HSE06 hybrid DFT gives Ba2NiSeO6 (space group P63mc) a calculated bandgap energy of 3.7 eV.